Computed values

Within HSE06, orthorhombic FeNiPd₄ (Cmmm, #65) is found to have a computed band gap of 0.00 eV.